Computed values

r2SCAN+rVV10 with HSE06 band edges gives F on S's site in Mg3Se2S (Cc) an emission linewidth at 300 K for hole capture by the 0 charge state of 0.52 eV.

r2SCAN with HSE06 band edges predicts that Ge_Li in Li2SrGeS4 (I-42m) (remark: further charges may be stable) has an emission linewidth at 300 K for hole capture by the 0 charge state of 0.53 eV.

r2SCAN with HSE06 band edges gives Ba_La in BaLa2ZnO5 (I4/mcm) (remark: further charges may be stable) a free-to-bound emission linewidth at 300 K (electron capture in charge state 0) of 0.59 eV.

r2SCAN+rVV10 with HSE06 band edges gives Sb_Sn in Pt2SnS6 (C2/m) an emission linewidth at 300 K for hole capture by the 0 charge state of 0.26 eV.

DD-RSH-CAM predicts that Cr_Li in ferroelectric lithium metaniobate (R3c) (remark: further charges may be stable) has a free-to-bound emission linewidth at 300 K (electron capture in charge state +3) of 0.75 eV.

r2SCAN+rVV10 with HSE06 band edges predicts that Se_As in Ba3As14 (P21/c) (crystallographic site 4e, x/a = 0.39, y/b = 0.56, z/c = 0.82) has an emission linewidth at 300 K for hole capture by the 0 charge state of 0.35 eV.

DD-RSH-CAM predicts that Mn_i in carbon (Fd-3m) has a free-to-bound emission linewidth at 300 K (electron capture in charge state +1) of 0.35 eV.

r2SCAN+rVV10 with HSE06 band edges gives V_Mg in BaMg2P2 (P-3m1) a free-to-bound emission linewidth at 300 K (electron capture in charge state -1) of 0.31 eV.